gas-phase dissociation Y(NH2)(NEtMe)2 → Y(NEtMe)2 + NH2 by ωB97M-V//ωB97X-D3(BJ) (remark: not checked against measurements) => bond cleavage energy at 0 K 4.26 eV
adsorbate-free Ir(111), band of the scissor of CH2 bonded to C and Ir (2 modes per cell) at the reacting site after the step ZnEt* → Zn* + Et* (earlier: ZnEt2 dissociates at its bond to Et), 1.0 nm² cell by PBEsol (remark: such values missed their lab check in r2SCAN+rVV10; the product may have lower forms) => mean harmonic wavenumber weighted by IR intensity 1341 cm⁻¹
clean TiN(100), surface Ti atom (bonded to 5 N, and to C of the adsorbate; 0.1 Å below the adsorbate-free surface's top heavy atom; one of 4 alike) beside reacted CF (split into C (on N and Ti) and F (on Ti)), coverage 0.86 per nm² by RPBE ΔSCF on r²SCAN+rVV10 geometries (remark: its lab check passed, but had no case like this; its calibration, in a metal, may not carry over; other products may be lower) => BE(Ti 2p3/2) relative to the Fermi edge with single-line experimental calibration 454.87 eV
decomposition of surface-bound CCO to surface-bound C2 and O on Rh(211) with 3.7 coadsorbed CHC per nm², 1.07 nm² cell by harmonic transition-state theory on r²SCAN+rVV10//rev-vdW-DF2 (remark: the same calculation in rev-vdW-DF2 missed its lab check on clean surfaces' barriers; the barrier may be too high, as the path starts above the reactants' lowest state; the layer rearranges into a higher form than its reference, and a lower one may exist; the slab's lower magnetic state isn't used) => log10(kf/s⁻¹) at 200 °C -15.8, log10(kf/s⁻¹) at 300 °C -11.0, log10(kf/s⁻¹) at 400 °C -7.5, log10 of the reverse reaction rate per site in s⁻¹ at unit coverages and 300 °C -1.0
a shorted capacitor of tetragonal (P4mm) PbZr0.5Ti0.5O3 (001) between Au(001) electrodes, 17 cation planes thick, ending in PbO, ordered alloy, fcc Au strained to fit the film, abrupt single-domain model by r²SCAN+rVV10 (remark: this method missed its lab check; includes any change in the interface's bonding) => change in electron barrier height on polarisation reversal (pointing away from the electrode minus towards it) 1.17 eV, λ_eff 0.071 Å
α-quartz SiO2(0001) with 9.7 geminal silanols per nm², after adding 2.8 HF per nm², one impact of a neutral 50 eV Ar atom, incident along the normal, on a line that passes 1.49 Å from H 2.4 Å above the top and 1.65 Å from O 1.6 Å above the top, slab at 0 K by r²SCAN molecular dynamics (remark: the total energy wasn't well conserved; one trajectory, not a mean) => peak recoil kinetic energy of any single Si atom in the slab 3.58 eV, peak recoil kinetic energy of any single O atom in the slab 21.16 eV, peak recoil kinetic energy of any single H atom in the slab 2.06 eV, peak recoil kinetic energy of any single F atom in the slab 0.44 eV
zincite (zinc oxide), vacancy–silver complex (V_O–Ag_Zn), net spin 0 μB at charge +1 and 1 μB at charge 0 by r2SCAN (remark: one charge is never the lowest (negative U); such values missed their lab check) => relaxation energy in charge state +1, from the equilibrium geometry of charge state 0 0.69 eV, Huang-Rhys parameter for charge state +1, from the relaxed geometry of charge state 0 45, effective phonon frequency ħΩ for charge state +1 in the +1/0 configuration coordinate diagram 11 meV, relaxation energy in charge state 0, from the equilibrium geometry of charge state +1 0.86 eV, Huang-Rhys parameter for charge state 0, from the relaxed geometry of charge state +1 40, effective phonon frequency ħΩ for charge state 0 in the +1/0 configuration coordinate diagram 17 meV
amorphous In-Zn oxide (In:Zn = 5:1), O atom (bonded to 3 In and 1 Zn; 3.27 Å from the defect) at an O vacancy (charge +2; the missing O was bonded to 4 In; nearest metals In at 2.3 Å, In at 2.7 Å, In at 2.7 Å, In at 2.8 Å and In at 3.4 Å) by r2SCAN (remark: not checked against measurements; a learned potential made the glass; without the cell's charged background, about 0.2 eV higher per unit of positive charge; with the core hole its sign may differ) => initial-state contribution to the O 1s binding energy shift from the average over O atoms in the defect-free film -0.04 eV, ΔEB(O 1s, initial state) with respect to the same site in the defect-free cell 0.06 eV
glassy Al3O3N, reaction Al-N + H2 → Al-H + H-N of one molecule with one Al-N bond, at one 2.04 Å bond picked for a low transition state, with the attacked Al bonded to 1 O and 3 N, and the leaving N to 4 Al at angles of 107°, 110° and 112° to the bond by rev-vdW-DF2 on r²SCAN+rVV10 geometries (remark: the same calculation in r2SCAN+rVV10 missed its lab check on reaction energies; a learned potential made the glass; the search is unsure in glasses with a metal) => reaction energy relative to the gas-phase molecule and the pristine glass (negative = exothermic) 0.54 eV
wurtzite AlN (P63mc), Ge on Al's site next to O on N's site, charge -1, spin 1/2, about C1 symmetry, nucleus: Al with 1 O at 1.84 Å and 3 N at 1.90 to 1.96 Å, 2.77 Å from the atom with the most spin by PBEsol on HSE06 geometries (remark: this charge is never the stable one) => Voronoi atomic spin population ρ 0.111 electrons
silicon (001)-2x1 passivated with hydrogen except at the sites involved, reaction F* + H* → HF(g) (recombinative desorption) at facing atoms of two dimer rows (Si-F and Ge-H), 2.36 nm² cell by RPBE//r²SCAN+rVV10 (remark: r2SCAN+rVV10 missed its lab check on barriers; a state with two lone dangling bonds may have a lower, spin-polarized form) => Ea 2.71 eV, backward activation energy from the adsorbed product complex 0.16 eV, overall barrier Eb (biggest climb from any state to a downstream state, up to and including desorption) 2.71 eV
2H-WS2:Si (P63/mmc, [Si] = 7.7×10²⁰ cm⁻³, 2.08% of S sites), bulk layered crystal, periodic array of neutral dopants, at the undoped r2SCAN+rVV10 lattice, no spin-orbit coupling by LAK on r²SCAN+rVV10 geometries (remark: not checked against measurements; the valence band edge is ill-defined) => dopant-induced energy shift of the lowest-lying state split from the valence-band edge -0.289 eV, lowest-sublevel spectral weight of the split valence band edge Ev 43 %, Ev(doped) − Ev(undoped) for the second-lowest sublevel of the split edge 0.355 eV, spectral weight carried by the second-lowest component of the split valence band maximum 55 %
lone Mg ad-atom on Mo(100) by RPBE (remark: the same calculation in r2SCAN+rVV10 missed its lab check on metal adatoms; the program warned about an electronic state) => adatom adsorption energy, E_ads = E(slab+atom) − E(slab) − E(atom) -1.831 eV
interstitial O in the near-interface region of the Al2SiO5/GaN(0001) system, 4.6 Å into the amorphous Al2SiO5 from interface 2, the N face, (000-1), of GaN against Al2SiO5, bonded to 2 Al + 1 O at charge 0, bonded to 2 Al at charge -2, Fermi level at the VBM of GaN, against O2 molecules by HSE06 (remark: one site in one model; its depth differs with its charge; not checked against measurements) => defect formation energy in charge state -1 2.52 eV
Mg/La co-doped BaTiO3 perovskite (1 Mg replacing Ti and 2 La replacing Ba per 8 f.u.), lowest arrangement found, stress-free, space group Cm, pseudocubic axes a ≤ b ≤ c by r²SCAN+rVV10 (remark: not checked against measurements; functionals disagree on whether it's polar; includes local shifts around the defects) => average Ti polar off-centering along a 0.027 Å, polar displacement parallel to b averaged over titanium sites 0.089 Å, mean Ti polar displacement along the c axis 0.089 Å
pentatitanium trisilicide (P63/mcm, hexagonal), O at a vacancy of Si near Si on Ti's site, replacing one 4d Ti atom by r2SCAN (remark: not checked against measurements; probably only metastable against splitting into two defects) => formation energy relative to that of interstitial O next to a vacancy of Ti, vacancy on the 4d Ti site -0.21 eV
bare W(110), reaction NMe2* → MeN=CH2* + H* (ligand's decomposition on a metal; following HNMe2 → NMe2* + H), 1.13 nm² cell by r²SCAN+rVV10 => d(C–H) at the TS (bond cleaved) 1.46 Å, lower bound on the imaginary vibrational wavenumber of the transition state 1100 cm⁻¹
O vacancy with added H near the HfO2/Si(001) interface, 1.1 Å into the amorphous HfO2 from interface 1, the upper (001) face of Si against HfO2 by TASK (remark: one site in one model; a metastable level in HSE06; includes a wider rearrangement of the stack; its depth differs with its charge; the same calculation in HSE06 missed its lab check) => energy of the 0/-1 charge transition level above the valence-band maximum of silicon 0.46 eV
amorphous Ga-Zn mixed oxide with a molar Ga-to-Zn ratio of 1:2, Zn atom (bonded to 4 O; 3.29 Å from the defect) at an O vacancy (charge 0; the missing O was bonded to 4 Zn; nearest metals Zn at 1.5 Å, Zn at 1.6 Å, Zn at 1.9 Å, Zn at 2.2 Å and Zn at 3.1 Å) by r2SCAN (remark: not checked against measurements; a learned potential made the glass; with the core hole its sign may differ) => initial-state contribution to the Zn 1s binding energy shift from the average over Zn atoms in the defect-free film -0.07 eV, ΔEB(Zn 1s, initial state) with respect to the same site in the defect-free cell 0.08 eV
glassy InGaZnO4, one Ar atom, at one cell's bottleneck, centred 0.75 Å from the nearest atom of the undisturbed glass, closest contact Ar to In 2.70 Å, at the transition state by r²SCAN+rVV10 (remark: a learned potential made the glass; bonds of the glass change; the gas only turns or shifts at the saddle; a lower path may be missing) => rigid-host harmonic ω_max of the guest 250 cm⁻¹, 2nd highest guest harmonic frequency in the frozen-host approximation 190 cm⁻¹
Ge-substituted ZnO in the zinc blende structure, 4.17% of cation sites, charge-balanced by empty cation sites (4.17% of cation sites), stress-free, one quasi-random Zn44Ge2O48 cell by r2SCAN (remark: not checked against measurements) => lattice parameter a 4.552 Å
baddeleyite (zirconia), niobium–hafnium complex (Nb_Zr–Hf_Zr), charge -1, spin 1, about C1 symmetry by DD-PBE0 on HSE06 geometries => net unpaired spin on all hafnium atoms combined 0.01 electrons, net unpaired spin on all niobium atoms combined 1.45 electrons, net unpaired spin on all oxygen atoms combined 0.41 electrons, net unpaired spin on all zirconium atoms combined 0.13 electrons
ferroelectric orthorhombic hafnium oxide, titanium–fluorine complex (Ti_Hf–F_O), charge -1, spin 1, on the O site with 3 Hf at a mean 2.10 Å, about C1 symmetry, nucleus: Ti with 6 O at 2.16 to 2.39 Å and 1 F at 2.20 Å, part of the defect and with the most spin by r²SCAN on HSE06 geometries (remark: the electron may be partly the host's own) => Voronoi atomic spin population ρ 1.603 electrons
zirconium disilicide (Cmcm, orthorhombic), lanthanum diffusion via vacancies, on Si's site, paired with a vacancy of Si, axes c < a < b by r2SCAN => net atomic charge of La from Bader analysis, lowest-energy state 0.94 e, m_La, lowest-energy state 0 μB, relaxation volume Ω_rel of the lowest-energy state 12.6 Å^3, closest La-Zr contact in the lowest-energy structure 2.82 Å, closest La-Si contact in the lowest-energy structure 2.99 Å